DFT results

Task: estimate the r2SCAN+rVV10 result for amorphous Zn65In25Sn10 oxide (remark: a learned potential made the glass; this method failed its lab check; its conductivities tend to be low).
Answer: thermal conductivity (Allen-Feldman, 300 K) 0.805 W m⁻¹ K⁻¹ and thermal diffusivity at 300 K 0.301 mm²/s